Computed values

Compound, System, Method, Remark, Result
surface reaction cyclo[CH(SiCl)CHCHCHCH]* → (C5H5)* + SiCl* over the Si-terminated (111) plane of CoSi2, -, harmonic transition-state theory on rev-vdW-DF2, this method missed its lab check on barriers, "base-10 logarithm of the forward reaction rate constant in s⁻¹ at 200 °C 4.2; base-10 logarithm of the forward reaction rate constant in s⁻¹ at 300 °C 5.9; base-10 logarithm of the forward reaction rate constant in s⁻¹ at 400 °C 7.1; log10(k_rev/s⁻¹) at 300 °C, per site at unit coverages 5.0"
surface reaction CH3C(C)CHC(CH2)CH2_ads → CH3C(C)CC(CH2)CH2_ads + H_ads on single-crystal Ru(10-15), -, harmonic transition-state theory on rev-vdW-DF2, this method missed its lab check on barriers, "base-10 logarithm of the forward reaction rate constant in s⁻¹ at 200 °C 7.6; base-10 logarithm of the forward reaction rate constant in s⁻¹ at 300 °C 8.7; base-10 logarithm of the forward reaction rate constant in s⁻¹ at 400 °C 9.5; log10(k_rev/s⁻¹) at 300 °C, per site at unit coverages 7.4"
dissociation of Ir(cyclo[C(CH2)CHCHCHCH])(CHD)* into Ir(CHD)* and cyclo[C(CH2)CHCHCHCH]* on the Ir(111) surface, "chd: 1,3-cyclohexadiene", harmonic transition-state theory on RPBE//rev-vdW-DF2, -, "base-10 logarithm of the forward reaction rate constant in s⁻¹ at 200 °C 10.8; base-10 logarithm of the forward reaction rate constant in s⁻¹ at 300 °C 11.2; base-10 logarithm of the forward reaction rate constant in s⁻¹ at 400 °C 11.6; log10(k_rev/s⁻¹) at 300 °C, per site at unit coverages 2.5"
CH3CHCH2N(CH3)CH3* → CH3CHCHN(CH3)CH3* + H* on Ni/Si-terminated NiSi(111), -, harmonic transition-state theory on r²SCAN+rVV10//rev-vdW-DF2, "the same calculation in rev-vdW-DF2 missed its lab check on barriers; the barrier may be too low, as DFT didn't follow the whole path", "base-10 logarithm of the forward reaction rate constant in s⁻¹ at 200 °C 1.7; base-10 logarithm of the forward reaction rate constant in s⁻¹ at 300 °C 4.0; base-10 logarithm of the forward reaction rate constant in s⁻¹ at 400 °C 5.6; log10(k_rev/s⁻¹) at 300 °C, per site at unit coverages 1.2"
cyclo[CH(O)CHCHCHCHCH]* + O* → cyclo[CCHCHCH(O)CHCH]* + OH* on Mo(110), -, harmonic transition-state theory on rev-vdW-DF2, this method missed its lab check on barriers, "base-10 logarithm of the per-site forward rate constant in s⁻¹ at 200 °C and unit coverages -4.4; base-10 logarithm of the per-site forward rate constant in s⁻¹ at 300 °C and unit coverages -1.4; base-10 logarithm of the per-site forward rate constant in s⁻¹ at 400 °C and unit coverages 0.7; log10(k_rev/s⁻¹) at 300 °C, per site at unit coverages 8.5"
"elementary step *CH3NCH → *CH3NC + *H on the Si/Ti-terminated (131) facet of TiSi2 (C54 structure, a < b < c)", -, harmonic transition-state theory on RPBE//rev-vdW-DF2, -, "base-10 logarithm of the forward reaction rate constant in s⁻¹ at 200 °C 7.9; base-10 logarithm of the forward reaction rate constant in s⁻¹ at 300 °C 9.0; base-10 logarithm of the forward reaction rate constant in s⁻¹ at 400 °C 9.8; log10(k_rev/s⁻¹) at 300 °C, per site at unit coverages 10.4"
surface reaction CH2CHCHCO_ads → CHCHCHCO_ads + H_ads on single-crystal Rh(211), -, harmonic transition-state theory on r²SCAN+rVV10//rev-vdW-DF2, the same calculation in rev-vdW-DF2 missed its lab check on barriers; the slab's lower magnetic state isn't used, "base-10 logarithm of the forward reaction rate constant in s⁻¹ at 200 °C 8.6; base-10 logarithm of the forward reaction rate constant in s⁻¹ at 300 °C 9.4; base-10 logarithm of the forward reaction rate constant in s⁻¹ at 400 °C 9.9; log10(k_rev/s⁻¹) at 300 °C, per site at unit coverages 6.8; log10 of the reactive sticking coefficient at 300 °C 0.0"
the reaction Ti(CH3C(CH3)O)* → Ti* + CH3C(CH3)O* on Al-terminated Al3Ti(110), -, harmonic transition-state theory on r²SCAN+rVV10//rev-vdW-DF2, the same calculation in rev-vdW-DF2 missed its lab check on barriers; may include the slab's own magnetism, base-10 logarithm of the forward reaction rate constant in s⁻¹ at 200 °C -3.6; base-10 logarithm of the forward reaction rate constant in s⁻¹ at 300 °C -0.8; base-10 logarithm of the forward reaction rate constant in s⁻¹ at 400 °C 1.2
CH2NH2(ads) → CH2(ads) + NH2(ads) on TaSi2(10-12) with Si termination, -, harmonic transition-state theory on r²SCAN+rVV10//rev-vdW-DF2, the same calculation in rev-vdW-DF2 missed its lab check on barriers, base-10 logarithm of the forward reaction rate constant in s⁻¹ at 200 °C 0.6; base-10 logarithm of the forward reaction rate constant in s⁻¹ at 300 °C 2.9; base-10 logarithm of the forward reaction rate constant in s⁻¹ at 400 °C 4.6
the reaction SiHCl3* → SiCl3* + H* on Si-terminated tetragonal MoSi2(112) precovered with 12.1 O per nm², 1.24 nm² cell, harmonic transition-state theory on optB88-vdW//rev-vdW-DF2, "the same calculation in rev-vdW-DF2 missed its lab check on clean surfaces' barriers; the surface itself rearranges; the layer has a lower arrangement that the search missed; may include a further rebuilding of the surface; only an estimate, as no saddle converged", base-10 logarithm of the forward reaction rate constant in s⁻¹ at 200 °C 2.2; base-10 logarithm of the forward reaction rate constant in s⁻¹ at 300 °C 3.9; base-10 logarithm of the forward reaction rate constant in s⁻¹ at 400 °C 5.1
the reaction BH2N(C(CH3)(NCH3))(CH3)* → Me-amd* + BH2* on Ni(111), "Me-amd: N,N'-dimethylacetamidinate", harmonic transition-state theory on r²SCAN+rVV10//rev-vdW-DF2, the same calculation in rev-vdW-DF2 missed its lab check on barriers, "base-10 logarithm of the forward reaction rate constant in s⁻¹ at 200 °C 4.0; base-10 logarithm of the forward reaction rate constant in s⁻¹ at 300 °C 5.7; base-10 logarithm of the forward reaction rate constant in s⁻¹ at 400 °C 6.9; log10(k_rev/s⁻¹) at 300 °C, per site at unit coverages 9.4; log10 of the reactive sticking coefficient at 300 °C 0.0"
the reaction Al(N(CH3)2)(Cp)* → Al(N(CH3)2)* + (Cp)* on Al-terminated γ-TiAl(110), -, harmonic transition-state theory on rev-vdW-DF2, this method missed its lab check on barriers, "base-10 logarithm of the forward reaction rate constant in s⁻¹ at 200 °C 5.0; base-10 logarithm of the forward reaction rate constant in s⁻¹ at 300 °C 6.5; base-10 logarithm of the forward reaction rate constant in s⁻¹ at 400 °C 7.6; log10(k_rev/s⁻¹) at 300 °C, per site at unit coverages 12.0"
the reaction Al(CH3)3F* → Al(CH3)3* + F* on Al-terminated RuAl(100), -, harmonic transition-state theory on r²SCAN+rVV10//rev-vdW-DF2, the same calculation in rev-vdW-DF2 missed its lab check on barriers, "base-10 logarithm of the forward reaction rate constant in s⁻¹ at 200 °C 7.0; base-10 logarithm of the forward reaction rate constant in s⁻¹ at 300 °C 8.1; base-10 logarithm of the forward reaction rate constant in s⁻¹ at 400 °C 8.9; log10(k_rev/s⁻¹) at 300 °C, per site at unit coverages 10.1"